According to r2SCAN+rVV10, Na2LiGa3Te6 in Fdd2 has a density ρ of 4.43 g/cm³, an energy above the lowest-energy combination of other phases of 29 meV/atom and a cohesive energy of the solid of 3.02 eV/atom. At the r²SCAN level, MoMn in Pm-3m shows a density ρ of 8.82 g/cm³, an energy above the lowest-energy combination of other phases of 226 meV/atom, a cohesive energy of the solid of 4.20 eV/atom and a total density of states (TDOS) at EF of 1.09 per eV per atom. In experiments on Dy3GaS6 (Cmc21), the density is 5.58 g/cm³ (orthorhombic, X-ray density). According to r²SCAN, Dy3GaS6 in Cmc21 has a density ρ of 5.47 g/cm³ and an energy above the lowest-energy combination of other phases of -8 meV/atom. According to r²SCAN, Li7CaGe2 in R-3m has a density ρ of 2.17 g/cm³, an energy above the lowest-energy combination of other phases of 62 meV/atom, a cohesive energy of the solid of 2.40 eV/atom and a total density of states (TDOS) at EF of 0.24 per eV per atom. In the lab, Tl2SiSe3 (P-1) shows a density of 6.49 g/cm³ (triclinic, X-ray density). According to r2SCAN+rVV10, Tl2SiSe3 in P-1 has a density ρ of 6.53 g/cm³, an energy above the lowest-energy combination of other phases of -7 meV/atom and a cohesive energy of the solid of 3.49 eV/atom. Measurements on OsAl (Pm-3m) find a density of 13.288 g/cm³ (X-ray). At the r²SCAN level, OsAl in Pm-3m shows a density ρ of 13.40 g/cm³, an energy above the lowest-energy combination of other phases of 30 meV/atom, a cohesive energy of the solid of 6.30 eV/atom and a total density of states (TDOS) at EF of 0.62 per eV per atom. According to PBEsol, Sr2GaSiC6 in P-6m2 has a density ρ of 3.85 g/cm³ and a total density of states (TDOS) at EF of 0.25 per eV per atom. At the r²SCAN level, YAgCr2O8 in I-4 shows a density ρ of 4.94 g/cm³, an energy above the lowest-energy combination of other phases of 7 meV/atom and a cohesive energy of the solid of 5.16 eV/atom. According to r2SCAN+rVV10, Ca2NBr in R-3m has a density ρ of 3.60 g/cm³, an energy above the lowest-energy combination of other phases of -136 meV/atom and a cohesive energy of the solid of 4.36 eV/atom. According to r2SCAN+D4, LiIBr2 in P42/m has a density ρ of 3.34 g/cm³ and an energy above the lowest-energy combination of other phases of 64 meV/atom. According to r2SCAN+rVV10, LiSi2N3 in Cmc21 has a density ρ of 3.02 g/cm³, an energy above the lowest-energy combination of other phases of -110 meV/atom and a cohesive energy of the solid of 5.65 eV/atom. In experiments on AlTaO4 (alumotantite, Pbcn), the density is 7.47 g/cm³. According to r²SCAN, AlTaO4 in P2/c has a density ρ of 7.50 g/cm³, an energy above the lowest-energy combination of other phases of 8 meV/atom and a cohesive energy of the solid of 7.02 eV/atom. Measurements on NaAlSiO4 (low nepheline, hexagonal, P63) find a density of 2.62 g/cm³ (293 K). At the r2SCAN+rVV10 level, NaAlSiO4 in Pna21 shows a density ρ of 2.62 g/cm³, an energy above the lowest-energy combination of other phases of -5 meV/atom and a cohesive energy of the solid of 6.01 eV/atom. At the r²SCAN level, Ca2Co2AlC in Immm shows a density ρ of 3.68 g/cm³, an energy above the lowest-energy combination of other phases of 117 meV/atom, a cohesive energy of the solid of 4.28 eV/atom and a total density of states (TDOS) at EF of 0.59 per eV per atom. At the r2SCAN+rVV10 level, Cd5Te4Cl2 in C2 shows a density ρ of 5.44 g/cm³, an energy above the lowest-energy combination of other phases of 20 meV/atom and a cohesive energy of the solid of 2.50 eV/atom. At the r2SCAN+rVV10 level, Ba2TaN3 in C2/c shows a density ρ of 6.91 g/cm³, an energy above the lowest-energy combination of other phases of -259 meV/atom and a cohesive energy of the solid of 5.90 eV/atom. According to r²SCAN, ThPt2B2C in I4/mmm has a density ρ of 13.63 g/cm³, an energy above the lowest-energy combination of other phases of 33 meV/atom, a cohesive energy of the solid of 6.93 eV/atom and a total density of states (TDOS) at EF of 0.42 per eV per atom. At the r²SCAN level, LiYRhSb in F-43m shows a density ρ of 7.34 g/cm³ and a cohesive energy of the solid of 4.34 eV/atom. At the r2SCAN+rVV10 level, RbYTe2 in P63/mmc shows a density ρ of 4.85 g/cm³, an energy above the lowest-energy combination of other phases of -137 meV/atom and a cohesive energy of the solid of 4.20 eV/atom. According to r2SCAN+rVV10, ReCu3Al2 in P4/nmm has a density ρ of 9.43 g/cm³, an energy above the lowest-energy combination of other phases of 9 meV/atom, a cohesive energy of the solid of 4.89 eV/atom and a total density of states (TDOS) at EF of 0.25 per eV per atom. According to r2SCAN+rVV10, CsSrGaH6 in F-43m has a density ρ of 3.31 g/cm³, an energy above the lowest-energy combination of other phases of 246 meV/atom and a cohesive energy of the solid of 2.37 eV/atom. At the r2SCAN+rVV10 level, ThSbTe in P4/nmm shows a density ρ of 8.94 g/cm³, an energy above the lowest-energy combination of other phases of -50 meV/atom, a cohesive energy of the solid of 5.11 eV/atom and a total density of states (TDOS) at EF of 0.41 per eV per atom. At the r²SCAN level, MoAgZn6 in Fm-3m shows a density ρ of 8.52 g/cm³, a cohesive energy of the solid of 2.20 eV/atom and a total density of states (TDOS) at EF of 0.157 per eV per atom. According to r2SCAN+rVV10, K3Au3P2 in R-3m has a density ρ of 6.16 g/cm³ and a cohesive energy of the solid of 3.20 eV/atom. When BaGa2As2 (phase not stated) is measured, the density is 5.53 g/cm³ (200 K, calculated from X-ray cell). At the r²SCAN level, BaGa2As2 in P21/c shows a density ρ of 5.45 g/cm³, an energy above the lowest-energy combination of other phases of -29 meV/atom and a cohesive energy of the solid of 3.50 eV/atom. At the r²SCAN level, CsCl-type TbCd shows a density ρ of 8.62 g/cm³, an energy above the lowest-energy combination of other phases of -56 meV/atom and a total density of states (TDOS) at EF of 1.05 per eV per atom. As measured, AgI (F-43m) has a density of 5.67 g/cm³ (miersite, calculated from X-ray cell). As measured, AgI (phase not stated) has a cohesive energy of 109 kcal/mol. At the r²SCAN level, γ-AgI shows a density ρ of 5.48 g/cm³, an energy above the lowest-energy combination of other phases of -81 meV/atom and a cohesive energy of the solid of 2.37 eV/atom. At the r2SCAN+rVV10 level, BaMgSb2 in P21/m shows a density ρ of 5.19 g/cm³, an energy above the lowest-energy combination of other phases of -5 meV/atom, a cohesive energy of the solid of 3.35 eV/atom and a total density of states (TDOS) at EF of 0.01 per eV per atom. At the r2SCAN+rVV10 level, KAuS2 in Pmmm shows a density ρ of 4.93 g/cm³ and a cohesive energy of the solid of 3.37 eV/atom. According to r2SCAN+rVV10, Cs2LiRhCl6 in Fm-3m has a density ρ of 3.91 g/cm³, an energy above the lowest-energy combination of other phases of 50 meV/atom and a cohesive energy of the solid of 3.46 eV/atom. According to r2SCAN+rVV10, Hf2NCl2 in R-3m has a density ρ of 8.49 g/cm³, an energy above the lowest-energy combination of other phases of 65 meV/atom, a cohesive energy of the solid of 6.06 eV/atom and a total density of states (TDOS) at EF of 0.21 per eV per atom. At the r2SCAN+rVV10 level, Zn3Te in P4/mmm shows a density ρ of 6.52 g/cm³, a cohesive energy of the solid of 1.66 eV/atom and a total density of states (TDOS) at EF of 0.307 per eV per atom.